compound & symmetry & system & theory & remark & average electron effective mass [m0] \\
\hline
C9H9ClO3 & #4 & at 1.5 GPa & HSE06+D3(BJ) & doubtful & 4.37 \\
BaCu2O2 & #141 & - & PBEsol & - & 0.34 \\